Task: estimate the HSE06//r2SCAN+rVV10 result for initially bare a-HfO$_2$ with 7.5 HCl adsorbed per nm² (1.20 nm² supercell) (remark: a rebuilt layer, which a real surface needn't reach; one patch of a glass that a learned potential made).
Answer: energy of the highest occupied electronic state in the slab's upper half, with the vacuum level at zero -7.46 eV and E$_{CBM}$ − E$_{vac}$ for the slab's top half -2.96 eV

Q: What does r2SCAN+rVV10 give for a slab of AlN(0001) passivated with NH$_2$ on ¾ of its uppermost Al atoms and NH$_3$ on the remaining ¼, at an added HF coverage of 8.0 per nm² (1.00 nm² supercell) (remark: the polar slab has an unscreened field)?
A: The energy of the highest occupied electronic state in the slab's upper half, with the vacuum level at zero is -5.63 eV and the E$_{CBM}$ − E$_{vac}$ for the slab's top half is -1.29 eV.

Task: estimate the HSE06//r2SCAN+rVV10 result for initially bare amorphous Al2O3, after adsorbing 5.4 HF per nm² (1.11 nm² cell) (remark: a rebuilt layer, which a real surface needn't reach; one patch of a glass that a learned potential made; the slab may be too thin).
Answer: energy of the highest occupied electronic state in the slab's upper half, with the vacuum level at zero -7.31 eV and E$_{CBM}$ − E$_{vac}$ for the slab's top half -1.83 eV

Task: estimate the r2SCAN+rVV10 result for bare β-Si3N4(10-10) (1.32 nm² cell).
Answer: energy of the highest occupied electronic state in the slab's upper half, with the vacuum level at zero -5.14 eV and E$_{CBM}$ − E$_{vac}$ for the slab's top half -3.24 eV